DFT results

Formula & System & Method & Remark & Average Nd bond length [Å] & Smallest nearest-neighbor distance around Nd [Å] & CN_eff(Nd) & Maximum displacement of neodymium atoms from their ideal sites [Å] & Average In bond length [Å] & Smallest nearest-neighbor distance around In [Å] \\
\hline
perovskite modification of NdInO3 & unstressed Pnma phase & r²SCAN+rVV10 & not checked against measurements & 2.443 & 2.328 & 6.1 & 0.39 & 2.161 & 2.148 \\